## hydroxylated m-HfO2(-111) with terminal and bridging OH coverages of 2.3 and 2.3 nm⁻², C atom (bonded to 3 H and Al) of intact adsorbed AlMeCl2, at a coverage of 0.76/nm²
HSE06 ΔSCF on r2SCAN+rVV10 geometries results
remark: its lab check passed, but had no case like this; a bond of the surface opens
core-level C 1s binding energy (from the vacuum level of the adsorbate-free surface, calibrated to one measured line): 287.83 eV

## amorphous SiO2 with 2.1 OSiMe3 and 2.1 OH per nm², C atom (in C5H8O2; bonded to O and 2 C, and to C of the surface) of reacted acetylacetone (enol) (turned into C6H11O2 (with CH3 from the slab, on Si)), coverage 0.69 per nm²
HSE06 ΔSCF on r2SCAN+rVV10 geometries results
remark: its lab check passed, but had no case like this; one small patch, and a learned potential made the glass; the surface is metastable, as it has a lower form; other products may be lower
core-level C 1s binding energy (from the vacuum level of the adsorbate-free surface, calibrated to one measured line): 291.58 eV

## α-Al2O3(0001) chlorinated to 5.1 terminal Cl and 5.1 bridging OH per nm², C atom (in C4H10AlO; bonded to 3 H and C; 0.6 Å above the adsorbate-free surface's top heavy atom) of the adsorbed product of the step O-H* + AlMe2(OiPr) → O-AlMe(OiPr)* + CH4, at a coverage of 0.73/nm²
r2SCAN ΔSCF on r2SCAN+rVV10 geometries results
remark: its lab check passed, but had no case like this; the product may have lower forms
core-level C 1s binding energy (from the vacuum level of the adsorbate-free surface, calibrated to one measured line): 291.09 eV